Computed values

According to transition-state theory on PBEsol with r2SCAN+rVV10's prefactor, a single Ti adatom at a close-packed step on vicinal Cu(100) (remark: the same calculation in r2SCAN+rVV10 missed its lab check on barriers; the prefactor is assumed, and may be tenfold off) has a rate per path of descending the step by exchange (25 °C) of 2.3e+06 s⁻¹, a rate per path of descending the step by exchange (100 °C) of 4e+07 s⁻¹, a rate per path of descending the step by exchange (250 °C) of 1e+09 s⁻¹ and a rate per path of descending the step by exchange (400 °C) of 6.3e+09 s⁻¹.